Formula; Symmetry; Functional; High-frequency relative permittivity; Lattice contribution to the static dielectric constant; Refraction index; Δn; Electronic zero-frequency reflectivity R(0); Optical polarizability [Å³ per formula unit]
marcasite-type RuTe2; Pnnm; r²SCAN; 17.7; 6.33; 4.21; 0.434; 0.379; 14.0